| compound | space group | method | result |
|---|---|---|---|
| C12H12N2S2 | P21/c | r2SCAN+rVV10 | nearest-neighbour C–H distance 1.08 Å; nearest-neighbour C–N distance 1.33 Å; NN C–C separation 1.39 Å; nearest-neighbour C–S distance 1.74 Å |
| Ni5Fe | C2/m | DFT (r2SCAN) | d ln μ/d ln V of the magnetic moment μ 0.63; modulus of hydrostatic compression 211 GPa |
| NbNi4Ge2 | P42/mnm | DFT (r2SCAN) | formation energy -0.28 eV/atom |
| Ru2Tm | P63/mmc | DFT (r2SCAN) | mean atomic volume 17.1 Å^3/atom |
| MnCuKSe3 | P21/m | DFT (r2SCAN) | principal EFG component V_zz at the K site -1.19 ×10²¹ V/m²; K-site field-gradient asymmetry parameter 0.78; K quadrupolar coupling constant C_Q (absolute value) 1.73 MHz; position of the highest-frequency peak in the potassium NQR spectrum 0.950 MHz; principal EFG component V_zz at the Cu site 2.03 ×10²¹ V/m²; Cu-site field-gradient asymmetry parameter 0.75 |
| PrSi2 | I41/amd | DFT (r2SCAN) | interband part of Im ε(ω) at a photon energy of 0.5 eV 71; interband part of Im ε(ω) at a photon energy of 0.75 eV 43; interband part of Im ε(ω) at a photon energy of 1 eV 32; interband part of Im ε(ω) at a photon energy of 1.25 eV 25; interband part of Im ε(ω) at a photon energy of 1.5 eV 25; interband part of Im ε(ω) at a photon energy of 2 eV 20 |
| Ti3Am2K2O10 | Fmm2 | DFT (r2SCAN) | average electron effective mass 7.10 mₑ |
| Mn2TlRb3Br9 | P-3m1 | r2SCAN+U+rVV10 | formation energy -1.43 eV/atom |
| HfMgY2N | P4/mmm | DFT (r2SCAN) | DOS(E_F) (with SOC) 0.79 per eV per atom; cohesive energy including spin-orbit coupling 4.88 eV/atom |
| Cu2YAs2O4Se2 | C2/m | DFT (r2SCAN) | ⟨V_Bader⟩(Y) 12.2 Å3; ⟨V_Bader⟩(Cu) 13.2 Å3; ⟨V_Bader⟩(As) 16.8 Å3; ⟨V_Bader⟩(O) 14.0 Å3; ⟨V_Bader⟩(Se) 26.6 Å3 |
| Sr3Pt2Zn9 | Immm | DFT (r2SCAN) | bare Drude plasma energy 4.19 eV; smallest principal value of unscreened ħω_p 3.48 eV; lowest bulk plasmon energy 11.68 eV; LSPR quality factor −ε′/ε″ (λ = 633 nm) 0.82; absorptance averaged over the solar spectrum in the opaque limit 30 %; T_vis of a 10 nm film 33 % |
| RbClF4 | I4/mcm | DFT (r2SCAN) | energy separation between the two highest valence bands 0.00 eV |